Calculated properties

- h-BN [P63/mmc], at 300 K: r²SCAN+rVV10 phonon thermal conductivity (κ_ph) 240 W/m-K, lattice contribution to thermal conductivity in the isotopically pure limit 290 W/m-K, lattice thermal conductivity at a grain size of 100 nm 110 W/m-K, lattice thermal diffusivity 130 mm²/s, constant-volume heat capacity 1.82 MJ/(m³ K), heat-capacity-weighted anharmonic phonon linewidth as a percentage of frequency 0.43 [experiment: thermal conductivity = 25.12 W/(m K) (graphite-like, ceramic)]
- monoclinic AlB4BiGa2O12 [C2], at 300 kelvin: DFT (r2SCAN) phonon thermal conductivity (κ_ph) 6.4 W/m-K, lattice contribution to thermal conductivity in the isotopically pure limit 6.4 W/m-K, lattice thermal conductivity at a grain size of 100 nm 4.7 W/m-K, lattice thermal diffusivity 2.4 mm²/s, constant-volume heat capacity 2.68 MJ/(m³ K), heat-capacity-weighted anharmonic phonon linewidth as a percentage of frequency 1.5
- monoclinic K3NpO6 [P21/c], at 300 kelvin: DFT (r2SCAN) lattice thermal conductivity κ_L in the a direction 1.3 W/m-K, lattice thermal conductivity along [010] 1.5 W/m-K, lattice thermal conductivity κ_l in the c direction 1.2 W/m-K
- orthorhombic BiIIn2Se4 [Pnma], at 300 kelvin: r²SCAN+rVV10 phonon thermal conductivity (κ_ph) 0.67 W/m-K, lattice contribution to thermal conductivity in the isotopically pure limit 0.67 W/m-K, lattice thermal conductivity at a grain size of 100 nm 0.57 W/m-K, lattice thermal diffusivity 0.49 mm²/s, constant-volume heat capacity 1.36 MJ/(m³ K), heat-capacity-weighted anharmonic phonon linewidth as a percentage of frequency 4.3